Simulation summary

crystal  method  remark  result
HfO2(010) [Pbca]/ScAlN2(010) [wurtzite (10-10)], coincidence cell 2  r²SCAN+rVV10 with HSE06 band edges  -  valence-band edge of HfO2 above that of ScAlN2 -1.42 eV; conduction-band edge of HfO2 above that of ScAlN2 0.377 eV
BaO(100)/Si(111), coincidence cell 4  r²SCAN+rVV10 with HSE06 band edges  -  valence-band edge of BaO above that of Si -1.25 eV; conduction-band edge of BaO above that of Si 0.865 eV
Ge(111)/PrNbO4(22-1)  r²SCAN+rVV10 with HSE06 band edges  4f levels left out  valence-band edge of Ge above that of PrNbO4 3.75 eV; conduction-band edge of Ge above that of PrNbO4 -0.817 eV
AlN(10-10)/ZnSiN2(100)  r²SCAN+rVV10 with HSE06 band edges  -  valence-band edge of AlN above that of ZnSiN2 -0.496 eV; conduction-band edge of AlN above that of ZnSiN2 0.268 eV